DFT results

According to DFT-r2SCAN, Ni1 Pt3 Sb4 Sr2 (P-4m2) has an imaginary part of the interband dielectric function at 3 eV of 8.4 and an imaginary part of the interband dielectric function at 5 eV of 7.7.
According to r²SCAN+rVV10, Ba2 Cu1 N1 Rh1 (P4/mmm) has an imaginary part of the interband dielectric function at 3 eV of 7.4 and an imaginary part of the interband dielectric function at 5 eV of 3.7.
At the r²SCAN+rVV10 level, Y4BiSe2 (Cmcm) shows an imaginary part of the interband dielectric function at 3 eV of 8.0 and an imaginary part of the interband dielectric function at 5 eV of 6.9.
At the DFT-r2SCAN level, Ba5 Ge3 (P4/ncc) shows an imaginary part of the interband dielectric function at 0.5 eV of 12, an imaginary part of the interband dielectric function at 0.75 eV of 9.9, an imaginary part of the interband dielectric function at 1 eV of 13, an imaginary part of the interband dielectric function at 1.25 eV of 12, an imaginary part of the interband dielectric function at 1.5 eV of 12 and an imaginary part of the interband dielectric function at 2 eV of 15.
According to DFT-r2SCAN, Fe4 Ga1 Y1 (F-43m) has an imaginary part of the interband dielectric function at 0.5 eV of 136, an imaginary part of the interband dielectric function at 0.75 eV of 89, an imaginary part of the interband dielectric function at 1 eV of 38, an imaginary part of the interband dielectric function at 1.25 eV of 19, an imaginary part of the interband dielectric function at 1.5 eV of 19 and an imaginary part of the interband dielectric function at 2 eV of 22.
According to r²SCAN+rVV10, Au2 Bi8 Rh3 (Cmmm) has an imaginary part of the interband dielectric function at 3 eV of 17 and an imaginary part of the interband dielectric function at 5 eV of 8.0.
According to DFT-r2SCAN, Rh1 Ru5 Sc6 (Immm) has an imaginary part of the interband dielectric function at 3 eV of 12 and an imaginary part of the interband dielectric function at 5 eV of 13.
According to DFT-r2SCAN, Ta1 Zn2 (P6₃/mmc) has an imaginary part of the interband dielectric function at 0.5 eV of 79, an imaginary part of the interband dielectric function at 0.75 eV of 45, an imaginary part of the interband dielectric function at 1 eV of 39, an imaginary part of the interband dielectric function at 1.25 eV of 38, an imaginary part of the interband dielectric function at 1.5 eV of 33 and an imaginary part of the interband dielectric function at 2 eV of 19.